Computed values

pristine tantalum (110) substrate, surface Ta atom (bonded to 10 Ta, and to O and C of the adsorbate; level with the adsorbate-free surface's top heavy atom) beside reacted acetic acid (split into C2H3O (on Ta) and OH (on Ta)), at a coverage of 0.81/nm² | r²SCAN+rVV10 (remark: other products may be lower) | shortest Ta-Ta bond distance 2.78 Å | longest Ta–Ta bond length 3.38 Å | surface–adsorbate Ta–O bond length 2.18 Å | surface–adsorbate Ta–C bond length 2.26 Å